r2SCAN gives RhIrB2O6 (space group No. 148) a zz component of the Rh electric-field-gradient tensor in its principal axis system of -0.75 ×10²¹ V/m², a zz component of the Ir electric-field-gradient tensor in its principal axis system of -2.53 ×10²¹ V/m², an asymmetry parameter of the electric field gradient at Ir of 0.00, an Ir NQCC (absolute value) of 49.9 MHz and a position of the highest-frequency peak in the iridium NQR spectrum of 25.0 MHz.
r2SCAN shifted to the HSE06 gap gives Ac3PdO6 (space group P-1) an α_dir(589 nm) of 12 per μm.
r2SCAN with spin–orbit coupling predicts that Pt3FeSc4 (space group No. 123) has a magnetic anisotropy constant K of -1.62 MJ/m³ and a MAE of -1.4 meV per magnetic atom.
r2SCAN with spin–orbit coupling predicts that GaMnCrC (space group No. 186) has an orbital moment μ_L of Mn for spins parallel to the c axis of 0.011 μB and an orbital moment μ_L of Mn for spins parallel to the a axis of 0.011 μB.
r2SCAN with spin–orbit coupling gives MnS2 (space group No. 58) an orbital moment μ_L of Mn for spins parallel to the a axis of 0.004 μB and an orbital moment μ_L of Mn for b-axis magnetisation of 0.004 μB.
r2SCAN gives Zn2Pt2Mg (space group No. 12) a zz component of the Pt electric-field-gradient tensor in its principal axis system of -10.9 ×10²¹ V/m² and an asymmetry parameter of the electric field gradient at Pt of 0.20.
r2SCAN+rVV10 gives GaInMgSe4 (space group No. 82) a 1D u_rms(Mg) at 298 K of 0.125 Å, a 1D u_rms(In) at 298 K of 0.116 Å, a 1D u_rms(Ga) at 298 K of 0.117 Å and a 1D u_rms(Se) at 298 K of 0.116 Å.
r2SCAN gives Ca3Pt2In2 (space group Pbcm) a zz component of the Pt electric-field-gradient tensor in its principal axis system of 27.1 ×10²¹ V/m² and an asymmetry parameter of the electric field gradient at Pt of 0.47.
r2SCAN+U+rVV10 gives Mn2K2Br7 (space group No. 2) a potassium 3p occupation number per atom of 6.0, a mean energy of the filled potassium 3p states measured from the valence band edge of -12.23 eV, a manganese 3d occupation number per atom of 5.2, a mean energy of the filled manganese 3d states measured from the valence band edge of -3.46 eV, a bromine 4p occupation number per atom of 5.6 and a mean energy of the filled bromine 4p states measured from the valence band edge of -1.64 eV.
r2SCAN predicts that Co2Rh2IrPt2 (space group C2/m) has an asymmetry parameter of the electric field gradient at Rh of 0.84.
r2SCAN+rVV10 with HSE06 band edges gives the Y4C5 (010)/hexagonal GaN (0001)A interface (remark: this method failed a lab check: a barrier's change between two metals on one substrate) an n-type Schottky barrier of 1.23 eV and a p-type Schottky barrier of 1.97 eV.
r2SCAN with HSE06 band edges gives substitutional cobalt on the zinc site in ZnTiB2O6 (space group No. 14) (defect formation energy minimized over growth conditions) (remark: further charges may be stable; Its formation energy is below zero at every Fermi level, so either the crystal takes up this defect in bulk, or a competing phase that would limit it isn't listed) an energy of formation for net charge 0 with the electron chemical potential at the VBM of -0.18 eV.
r2SCAN with spin–orbit coupling predicts that Zr3Co2Zn9 (space group Immm) has a magnetic anisotropy constant K of 0.032 MJ/m³ and a MAE of 0.022 meV per magnetic atom.
r2SCAN predicts that Sc4AuSeS2 (space group No. 10) has a zz component of the Au electric-field-gradient tensor in its principal axis system of -23.2 ×10²¹ V/m², an asymmetry parameter of the electric field gradient at Au of 0.65, an Au NQCC (absolute value) of 307 MHz and a position of the highest-frequency peak in the gold NQR spectrum of 164 MHz.
r2SCAN with spin–orbit coupling predicts that AgCo2Y5 (space group No. 140) has a magnetic anisotropy constant K of 0.28 MJ/m³ and a MAE of 0.17 meV per magnetic atom.
r2SCAN predicts that the 197Au Mössbauer spectrum of ZnAu2Ca3 (space group No. 123) has an Au Mössbauer ΔE_Q of -0.55 mm/s, a zz component of the Au electric-field-gradient tensor in its principal axis system of -5.21 ×10²¹ V/m² and an asymmetry parameter of the electric field gradient at Au of 0.00.